Calculated properties

## transition state of the gas-phase oxidative addition Rh(acac) + SiH2Cl2 → Rh(SiH2Cl)(acac)Cl, triplet path; acac: acetylacetonate
ωB97X-D3(BJ) results
Si-Cl distance (breaking bond): 2.43 Å
Si-Cl Mayer bond order (breaking bond): 0.51
Rh-Si distance (forming bond): 2.31 Å
Rh-Si Mayer bond order (forming bond): 0.83
Rh-Cl distance (forming bond): 2.31 Å
Rh-Cl Mayer bond order (forming bond): 0.71

## adsorbed AlCl on Al/Ni-terminated NiAl(110)
rev-vdW-DF2 results
zero-point energy change on adsorption: 0.04 eV
net Bader charge on the adsorbate: 0.67 e
work function change on adsorption (one adsorbate per 0.94 nm²): 0.29 eV
highest harmonic wavenumber of the adsorbate: 558 cm-1

## AlN, Fe interstitial, isotropic average, +1 charge state, 3 unpaired spins, electron-phonon scattering not included
PBEsol (partly with r2SCAN force constants) + T-matrix and Boltzmann transport results
remark: the same calculation in r2SCAN missed its lab check on dopants that give free carriers; the defect's scattering is probably a little low; leaves out scattering by the defect's spin or reorientation
lattice thermal conductivity at 300 K (1e17 defects/cm³): 312 W/(m K)
lattice thermal conductivity at 300 K (1e18 defects/cm³): 304 W/(m K)
lattice thermal conductivity at 300 K (1e19 defects/cm³): 254 W/(m K)
lattice thermal conductivity at 300 K (1e20 defects/cm³): 130 W/(m K)
lattice thermal conductivity at 300 K (1e21 defects/cm³): 42.5 W/(m K)

## bare TiN(100), tricarbonyl(2,3-dimethylbutadiene)ruthenium adsorbed on a full inhibitor layer of butylphosphonic acid (bound by BuPO3H2 → PC4H10O3* + ½ H2; 5.6 per nm²), 1.78 nm² cell
optB88-vdW//r2SCAN+rVV10 results
remark: not checked against measurements
molecular adsorption energy (negative if bound): -0.61 eV